thermal ALD of CuAl2 on Al/Cu-terminated θ-CuAl2(101) from Cu(hfac)(cod), then AlI3, then H2 (doses: 10 Pa for 2 s then 100 Pa for 10 s then 100 Pa for 10 s, with 5 s purges, cod: 1,5-cyclooctadiene, hfac: hexafluoroacetylacetonate) was studied in a mean-field microkinetic model on r2SCAN+rVV10//rev-vdW-DF2 (worse than guessing on published processes) (remark: this model missed its lab check; the precursor already loosens a ligand as it lands; the model has no sink for the precursor's carbon, so any that stays limits growth; saturation is unsure, as dense layers rebuild the surface; no growth of CuAl2, with solid AlF3 favoured; that may be false, as this functional puts deposition too far uphill), where its net Al growth per cycle at 100 °C equals 0.00 atoms/nm² and its net Cu growth per cycle at 100 °C equals 0.00 atoms/nm².

Ni(CH$_2$CHCH$_2$)$_2$/Al(CH$_3$)$_2$Cl/H$_2$ thermal ALD of Ni$_2$Al$_3$ (dosed in that order) on Al-terminated Ni$_2$Al$_3$(10$\bar{1}$1) (doses: 10 Pa for 2 s then 100 Pa for 10 s then 100 Pa for 10 s, with 5 s purges) was studied in a mean-field microkinetic model on optB88-vdW//rev-vdW-DF2 (worse than guessing on published processes) (remark: this model missed its lab check; growth from the precursor alone may be false; the precursor already loosens a ligand as it lands; the model has no sink for the precursor's carbon, so any that stays limits growth; self-limited growth, off the film's composition, with solid C favoured), where its net Al growth per cycle at 200 °C equals 0.15 atoms/nm² and its net Ni growth per cycle at 200 °C equals 0.15 atoms/nm².

Within a mean-field microkinetic model on RPBE//rev-vdW-DF2 (worse than guessing on published processes), thermal ALD of RuAl on Al/Ru-terminated RuAl(110) from Ru(EtCp)2, then AlH(CH3)2 (doses: 10 Pa for 2 s then 100 Pa for 10 s, with 5 s purges) (remark: this model missed its lab check; the model has no sink for the precursor's carbon, so any that stays limits growth; no growth of RuAl, with solid C favoured; that may be false, as this functional puts deposition too far uphill) is found to have a net Al growth per cycle at 100 °C of 0.00 atoms/nm², a net Ru growth per cycle at 100 °C of 0.00 atoms/nm², a net Al growth per cycle at 200 °C of 0.00 atoms/nm², a net Ru growth per cycle at 200 °C of 0.00 atoms/nm², a net Al growth per cycle at 300 °C of 0.00 atoms/nm² and a net Ru growth per cycle at 300 °C of 0.00 atoms/nm².